Computed values

Ge (germanium) (space group #166), Hᵢ× defect, under +2% of biaxial strain in the (111) plane, 32-atom cell / DFT-PBE / calculated gap between the highest occupied and lowest unoccupied levels 0.000 eV
In₂GaP₂As (space group #156) / DFT-PBEsol / calculated gap between the highest occupied and lowest unoccupied levels 0.055 eV
epsilon-iron monosilicide (space group #198), Mn_Fe defect, 1 in 16 / DFT-PBEsol / calculated gap between the highest occupied and lowest unoccupied levels 0.000 eV
SnSi₂CGe₂ (space group #156), Sb_Ge defect (next to 3 Si and 1 Sn), 1 in 8 / DFT-PBEsol / calculated gap between the highest occupied and lowest unoccupied levels 0.000 eV